First-principles data

r2SCAN run on AlCu₂Hf₂InRh₂ in P4̄m2 finished: ρλ along the worst axis = 13.0 ×10⁻¹⁶ Ω m²
r2SCAN run on SrIrIn4 in Pmma finished: incompressibility = 66 GPa